DFT results

## MgZnO₂ (P3m1, no. 156)
MACE-MPA-0 (machine-learned potential) results
total energy with respect to the P3̄m1-ordered phase: -0.394 meV atom⁻¹

## HfNb₃S₈ (P2/m, no. 10)
PET-MAD-S 1.6 (machine-learned potential) results
remark: doubtful: it includes the strain energy of another functional's geometry
total energy with respect to the P3̄m1-ordered phase: -0.905 meV atom⁻¹

## NbMo₂N₃ (P6̄m2, no. 187)
LDA results
remark: doubtful: it includes the strain energy of another functional's geometry
total energy with respect to the P3̄m1-ordered phase: 3.445 meV atom⁻¹

## NbTiAlC (P6₃mc, no. 186)
LDA results
remark: doubtful: it includes the strain energy of another functional's geometry
total energy with respect to the P3̄m1-ordered phase: -23.56 meV atom⁻¹